zincblende indium phosphide, substitutional niobium impurity at the indium site (Nb_In), N_defect = 1e20 cm^-3, charge state +2, free-carrier scattering omitted by r²SCAN + T-matrix and Boltzmann transport (remark: this method missed its lab check on dopants that give free carriers; the defect's scattering is probably a little low) => κL at 200 K 34.1 W/(m K), κL at 400 K 20.0 W/(m K), κL at 600 K 14.2 W/(m K)
ZnInGaO₄ (indium gallium zinc oxide) in R3m, no. 160, substitutional platinum impurity at the zinc site (Pt_Zn), ordered structure, charge state +2, 2 unpaired electrons, phonon-carrier scattering neglected, defect concentration 1×10²⁰ cm⁻³, directionally averaged by r²SCAN + T-matrix and Boltzmann transport (remark: this method missed its lab check on dopants that give free carriers; the defect's scattering is probably a little low; leaves out scattering by the defect's spin or reorientation; the real, disordered material conducts heat much less well) => κL at 200 K 21.0 W/(m K), κL at 400 K 11.4 W/(m K), κL at 600 K 8.00 W/(m K)
diamond (carbon), substitutional nitrogen dopant (N_C), N_defect = 1e20 cm^-3, charge state -1, free-carrier scattering omitted by HSE06 (partly with r²SCAN force constants) + T-matrix and Boltzmann transport (remark: the same calculation in r2SCAN missed its lab check on dopants that give free carriers; from a small supercell, whose images affect the defect strongly) => κL at 200 K 2070 W/(m K), κL at 400 K 778 W/(m K), κL at 600 K 600 W/(m K)
periclase (magnesium oxide), substitutional phosphorus impurity at the magnesium site (P_Mg), N_defect = 1e20 cm^-3, charge state +3, free-carrier scattering omitted by HSE06 (partly with r²SCAN force constants) + T-matrix and Boltzmann transport (remark: the same calculation in r2SCAN missed its lab check on dopants that give free carriers; the defect's scattering is probably a little low) => κL at 200 K 66.2 W/(m K), κL at 400 K 32.6 W/(m K), κL at 600 K 21.5 W/(m K)